Calculated properties

formula  system  theory  remark  result
(111)-oriented germanium in which every top surface atom carries one H atom  etch step (*Ge)GeCl3 + H2O(g) → *GeH + GeCl3(OH)(g) (H2O breaking the last Ge-Ge back bond), computational cell spanning 1.25 nm² in the surface plane  HSE06-D3(BJ)//r2SCAN+rVV10  its k-points omit Γ, so the gap may be too wide  theoretical gap of the thin slab with its surface states (before the step) 1.82 eV; highest occupied level of the slab (before the step, relative to vacuum) -5.52 eV; lowest unoccupied level of the slab (before the step, relative to vacuum) -3.70 eV; theoretical gap of the thin slab with its surface states (at the transition state) 0.98 eV; theoretical gap of the thin slab with its surface states (after the step, with any gaseous product gone) 1.82 eV; highest occupied level of the slab (after the step, with any gaseous product gone, relative to vacuum) -4.87 eV
amorphous SiO2 with 4.1 F per nm²  etch step (*O)3SiF + HF(g) + HF(g) → (*O)2SiF2 + *OH + HF(g) (HF breaking the Si-O back bond, with a second HF as the proton's relay), at the Si that starts bonded to F at 1.56, O at 1.61, O at 1.62 and O at 1.64 Å, whose 1.64 Å bond breaks, 1.45 nm² cell  HSE06-D3(BJ)//r2SCAN+rVV10  one edge is a state of the slab's back; one patch of a glass that a learned potential made; one site of one small amorphous model; the surface is metastable, as it has a lower form  theoretical gap of the thin slab with its surface states (before the step) 7.63 eV; highest occupied level of the slab (before the step, relative to vacuum) -9.82 eV; lowest unoccupied level of the slab (before the step, relative to vacuum) -2.19 eV; theoretical gap of the thin slab with its surface states (at the transition state) 7.61 eV; theoretical gap of the thin slab with its surface states (after the step, with any gaseous product gone) 7.66 eV; highest occupied level of the slab (after the step, with any gaseous product gone, relative to vacuum) -9.89 eV
(2×1)-reconstructed Si(100) surface with each dimer atom capped by a single F  etch step (*Si)2(*SiF)SiF + F2(g) → (*Si)2SiF2 + *SiF2 (F2 breaking the Si-Si dimer bond; doped with As; As in place of a subsurface Si, two bonds from the site), computational cell spanning 1.18 nm² in the surface plane  r2SCAN+rVV10  a state is metallic, and so sensitive to the k-mesh; for very heavy doping, and the dopant's effect is uncertain by about 0.1 eV; its k-points omit Γ, so the gap may be too wide  theoretical gap of the thin slab with its surface states (after the step, with any gaseous product gone) 0.00 eV
bare (10-10) surface of β-Si3N4  etch step CCl4(g) → CCl3 (near the surface, with no covalent bond to it) + Cl (on 1 Si), with the surface's N-Si and N-Si parted (CCl4 breaking its C-Cl bond), computational cell spanning 1.32 nm² in the surface plane  HSE06-D3(BJ)//r2SCAN+rVV10  a lower product lies off this path; its electronic state is in doubt  theoretical gap of the thin slab with its surface states (with the products adsorbed) 0.86 eV
bare GaN(10-10)  reaction ZnEt2 → ZnEt* + Et* (dissociative adsorption), 0.99 nm² cell  HSE06-D3(BJ)//r2SCAN+rVV10  -  theoretical gap of the thin slab with its surface states (before the step) 2.82 eV; highest occupied level of the slab (before the step, relative to vacuum) -6.30 eV; lowest unoccupied level of the slab (before the step, relative to vacuum) -3.49 eV; theoretical gap of the thin slab with its surface states (with the products adsorbed) 2.87 eV
pristine AlN(10-10)  etch step *AlCl + HCl(g) → *AlCl-Cl + H (on 1 N), where Cl is shared with Al (HCl splitting its H-Cl bond; once the site has reacted with 1 HCl), computational cell spanning 0.93 nm² in the surface plane  HSE06-D3(BJ)//r2SCAN+rVV10  -  theoretical gap of the thin slab with its surface states (before the step) 3.78 eV; highest occupied level of the slab (before the step, relative to vacuum) -6.76 eV; lowest unoccupied level of the slab (before the step, relative to vacuum) -2.98 eV
GeO2(110) (rutile, P4_2/mnm, clean surface)  etch step *GeF3 + HF(g) → *GeF3-F + H (on 1 O) (HF splitting its H-F bond; once the site has reacted with 3 HF), computational cell spanning 1.07 nm² in the surface plane  HSE06-D3(BJ)//r2SCAN+rVV10  sensitive to the slab's thickness  theoretical gap of the thin slab with its surface states (before the step) 3.49 eV; highest occupied level of the slab (before the step, relative to vacuum) -8.76 eV; lowest unoccupied level of the slab (before the step, relative to vacuum) -5.27 eV; theoretical gap of the thin slab with its surface states (with the products adsorbed) 3.51 eV
bare amorphous Al2O3  etch step CF3I(g) → CF3 (on 1 O) + I (on 1 Al), with the surface's O-Al and O-Al formed, and O-Al parted (CF3I breaking its C-I bond), 1.11 nm² cell  r2SCAN+rVV10  one patch of a glass that a learned potential made  theoretical gap of the thin slab with its surface states (before the step) 4.30 eV; theoretical gap of the thin slab with its surface states (at the transition state) 1.95 eV; theoretical gap of the thin slab with its surface states (with the products adsorbed) 3.31 eV